When a surface Ni atom (bonded to 5 Si, and to Ta of the adsorbate; level with the adsorbate-free surface's top heavy atom) beside intact adsorbed TaCl5 on clean NiSi(010) (Pnma setting, b the shortest axis) (coverage 0.89 per nm²) is calculated with RPBE ΔSCF on r2SCAN+rVV10 geometries (remark: its lab check passed, but had no case like this; the thin slab distorts; the surface is metastable, as it has a lower form; at best metastable, as a reacted form is lower), the core-level Ni 2p3/2 binding-energy shift (relative to the substrate's own line) is -0.15 eV.
When gaseous SeCl(OEt)⁺ (doublet, cation of: chloro(ethoxo)selenium) is calculated with ωB97X-D3(BJ), the zero-point energy is 1.971 eV.
We ran DD-PBE0 + transition-state theory with r2SCAN prefactors on oxygen vacancy in amorphous indium–zinc oxide (In:Zn atomic ratio 1:1) (162-atom sample no. 3) (remark: a learned potential made the glass; not checked against measurements) and found that its activation energy of the defect's diffusivity (charge +2, 100 to 400 °C) is 0.89 eV and its log10 of the diffusivity's Arrhenius prefactor in cm²/s (charge +2, 100 to 400 °C) is -3.4.
When aqueous-phase Si–H bond scission by H2O with H3PO4 assistance in the Si model cluster SiH(SiH3)2-H (3 further explicit waters, etchant at 1 mol/L, direct path with no adduct) is calculated with ωB97M-V/C-PCM//B3LYP-D4 (remark: this method missed its lab check), the Gibbs energy barrier at 25 °C (largest rise from the reactants or any minimum reached first) is 142.9 kJ/mol and the log10 of the Eyring rate per bond in s⁻¹ (25 °C, 1 mol/L of etchant) is -12.2.
When the gas-phase dissociative ionization e⁻ + mmp → CH3OCH2C(CH3)2⁺ + O + 2 e⁻ (parent molecule: 1-methoxy-2-methyl-2-propoxyl radical) is calculated with ωB97M-V//ωB97X-D3(BJ) (remark: not checked against measurements), the thermochemical threshold energy at 0 K is 10.54 eV.
We ran r2SCAN + Boltzmann transport on Al5 W1 (space group P6_322, hexagonal) (remark: this method missed its lab check) and found that its electron mean free path at 295 K, as ρλ over the phonon-limited resistivity (along a) is 23.7 nm, its electron mean free path at 295 K, as ρλ over the phonon-limited resistivity (along c) is 21.1 nm, its current-weighted electron mean free path at 295 K (along a) is 24.2 nm and its current-weighted electron mean free path at 295 K (along c) is 23.4 nm.
We ran PBEsol (partly with r2SCAN force constants) + T-matrix and Boltzmann transport on Sc on Ga's site in zinc-blende GaAs (space group F-43m) (neutral, 1e20 defects/cm³) (remark: the same calculation in r2SCAN missed its lab check; from a small supercell, whose images affect the defect strongly) and found that its reduction of the lattice thermal conductivity at 300 K is 43 % and its added thermal resistivity at 300 K is 21 m K/kW.
We ran r2SCAN+SOC on Ga1 Rh1 Y1 (space group Pnma, orthorhombic) (r2SCAN structure, axes b < a < c) and found that its mean Fermi velocity is 4.36 ×10⁵ m/s.